Calculated properties

Th2CCl3 in C2/m by r2SCAN+rVV10 => VB1–VB2 splitting 1.92 eV
Cs1 I1 O8 S2 in C2/m, no. 12 by DFT-r2SCAN => VB1–VB2 splitting 0.27 eV
C$_{22}$H$_{20}$N$_{6}$NiS$_{4}$ in P-1, no. 2 by r2SCAN+rVV10 => VB1–VB2 splitting 0.86 eV
B2 Cs1 H8 K1 in R-3m, no. 166 by DFT-r2SCAN => VB1–VB2 splitting 0.09 eV
monoclinic GaAlO$_{3}$ by DFT-r2SCAN => VB1–VB2 splitting 0.32 eV
Dy1 Na1 Te2 in R-3m, no. 166 by r2SCAN+rVV10 => VB1–VB2 splitting 0.00 eV
Sc1 Se3 Sm1 in Cmcm, no. 63 by DFT-r2SCAN => VB1–VB2 splitting 0.22 eV
C$_{12}$H$_{8}$CdN$_{8}$ in C2/c, no. 15 by r2SCAN+rVV10 => VB1–VB2 splitting 0.21 eV